ZnF₂(110) + 1 ZnF₂ unit, ligand transfer F* + SiCl2(CH3)2 → Cl* + SiFCl(CH3)2, which hands Cl to the added Zn atom (originally bonded to 5 F), surface unit cell of 1.65 nm² / transition-state theory on rev-vdW-DF2//r2SCAN+rVV10 (remark: r2SCAN+rVV10 missed its lab check on barriers; the products lie above the transition state) / base-10 logarithm of the forward rate constant in s⁻¹ at 150 °C, with the adsorbed state as the initial state: 8.7 / base-10 logarithm of the forward rate constant in s⁻¹ at 250 °C, with the adsorbed state as the initial state: 9.2 / base-10 logarithm of the forward rate constant in s⁻¹ at 350 °C, with the adsorbed state as the initial state: 9.6
amorphous indium-gallium oxide (1:1 In:Ga), O atom (bonded to 3 Ga at 1.82 to 2.10 Å), defect-free, melt-quenched sample 6 / HSE06 on r2SCAN geometries (remark: such values missed their lab check; a learned potential made the glass) / ¹⁷O C_Q: 5.36 MHz